* gas-phase bond fission of WF5Cl yielding WF5 + Cl: ωB97M-V//ωB97X-D3(BJ) (remark: not checked against measurements) bond dissociation energy at 0 K 3.11 eV
* bare Mo(110) surface, reaction Ru(EtCp)(dmpd) → Ru(dmpd)* + EtCp* (Ru(EtCp)(dmpd) = (2,4-dimethylpentadienyl)(ethylcyclopentadienyl)ruthenium), 1.12 nm² of surface per supercell: r²SCAN+rVV10 (remark: this method missed its lab check on barriers; a higher saddle may lie on the way) transition-state energy (relative to the separated reactants) -1.96 eV, largest barrier from a minimum on the path itself 2.68 eV